Simulation summary

Formula, Space group, Case, Method, Remark, Result
NbB2, P6/mmm, "vacancy-mediated migration of Ag, on Nb's site, paired with a vacancy of Nb", optB86b-vdW on r2SCAN geometries, the same calculation in r2SCAN missed its lab check; an upper bound, extrinsic diffusion activation energy (fixed vacancy concentration) 5.35 eV
α-quartz SiO2, -, "(B_Si–Cu_i) defect complex, net spin 1 μB at charge -1 and 0 μB at charge -2, in a metastable form at charge -1", DD-r2SCAN, it has rearranged away from the named sites; one charge is never the lowest (negative U); such values missed their lab check, "vertical emission energy for radiative capture of an electron by the defect in charge state -1 2.65 eV; vertical excitation energy from the defect level to the CBM, initial charge state -2 5.01 eV; E_em for hole capture at q = -2 (vertical, if radiative) 5.57 eV; vertical photoionization energy for hole emission from charge state -1 7.93 eV"